BLaO$_{6}$W (#4) | Boltzmann equation in the hybrid HSE06 | share of the lattice thermal conductivity that is tunnelling between modes at 300 K by the Boltzmann equation in HSE06: 14.44 % | ratio of the best direction's lattice thermal conductivity to the worst's at 300 K by the Boltzmann equation in HSE06: 2.89 | lattice thermal conductivity in its worst direction at 300 K by the Boltzmann equation in HSE06: 1.44 W/(m K) | mean width of the phonons, as a share of their frequency, at 300 K by the Boltzmann equation in HSE06: 2.98 % | mean lattice thermal conductivity in HSE06 at 300 K: 2.45 W/(m K)